At the EAM (force field) level, MoPt₃ (No. 166) shows a volume per atom of 15.2 A^3/atom. At the WC level, WMo7 (I4/mmm) shows a density of states N(E) averaged over approximately EF ± 0.2 eV of 0.604 states/eV per atom. At the HSE06 level, B₅N₄Sb (No. 82) shows a CBM effective mass of 0.34 m_0. At the SOGGA level, LaAgZnAl2 (I-4m2) shows an E_f of -0.36 eV per atom. At the r2SCAN level, ordered Hg₀.₁₂₅Zn₀.₈₇₅Te (No. 156) shows a volume per atom of 29.4 A^3/atom. At the HSE06 level, Ti₃W₅ (No. 25) shows an E_f of 0.11 eV per atom. At the SevenNet-l3i5+D3(BJ) (machine-learned potential) level, LaAuO3 (P21/m) shows a K0 of 101 GPa. At the HSE06 level, WSiO₄ (No. 109) shows a volume per atom of 9.3 A^3/atom. At the LDA level, HgPbSe₂ (No. 115) (+3% (110) biaxial strain) shows an E_strained − E_unstrained of 2.388 meV per atom and a mean in-plane normal stress in the tension-positive convention of 0.370 GPa. At the LDA level, Rb₂CaMgBi₂ (No. 115) shows a volume per atom of 36.3 A^3/atom. At the optB86b-vdW level, Nb₃V₂CN₄ (No. 156) shows a density of states N(E) averaged over approximately EF ± 0.2 eV of 0.387 states/eV per atom. At the SOGGA level, chalcopyrite copper indium disulfide (No. 122) (+1.5% (001) biaxial strain) shows an E_strained − E_unstrained of 1.888 meV per atom and a mean in-plane normal stress in the tension-positive convention of 1.015 GPa.